DFT results

- ordered ZnS0.5Se0.25Te0.25 (space group Cm): HSE06 hybrid DFT calculated band-gap energy 2.02 eV
- CuCNS (space group P63mc), -0.5% biaxial strain in the (10-10) plane: r2SCAN meta-GGA lowest optical-branch frequency at the BZ center (negative for an imaginary mode) 23.29 cm⁻¹, average ε∞ 4.597, directionally averaged long-wavelength refractive index 2.144
- VSnS3Se (space group Pm): r²SCAN+D3(BJ)+SOC total magnetic moment per atom 0.17 μ_B/atom
- InSnSb (space group P3m1), -0.75% uniaxial strain along [0001]: HSE06 hybrid DFT density of states within about 0.2 eV of the Fermi energy 0.311 states/eV per atom
- SnPb2Se3 (space group P-3m1): HSE06 hybrid DFT heat of formation -0.53 eV per atom
- Ba2BiI (space group R-3m): r²SCAN0 calculated band-gap energy 2.26 eV
- Sr2Au2ZnSi5 (space group Amm2): HSE12+SOC (remark: doubtful) enthalpy of mixing ΔH_mix from the I4mm end members SrAuZn3 and SrAuSi3 36.88 meV/atom
- PtNi3 (space group R-3m): PET-OMat-S (machine-learned potential) atomic volume 12.3 Å^3/atom
- WPt (space group Pmma): WC Fermi velocity averaged over the Fermi surface 3.973 10⁵ m/s
- BaCdIn3 (space group I-4m2): DFT (PBEsol) (remark: without LO-TO splitting) highest phonon wavenumber at q = 0 (without LO–TO splitting) 163 cm⁻¹
- ordered La3Tl2Al0.5Ga0.5 (space group C2/m): HSE03 calculated band-gap energy 0.00 eV
- Ba2GaO3Cl (space group P4/nmm): r2SCAN meta-GGA static dielectric constant 16.7
- Li2HgSiS3Se (space group Cm): PBEsol+D3 atomic volume 20.4 Å^3/atom
- CaLa2TiO6 (space group R-3): r2SCAN meta-GGA lowest optical-branch frequency at the BZ center (negative for an imaginary mode) 51.33 cm⁻¹
- TlVBr6 (space group C2/m): DD-r²SCANH calculated band-gap energy 1.15 eV
- MgYPt2 (space group Fm-3m): DFT (PBEsol) heat of formation -0.96 eV per atom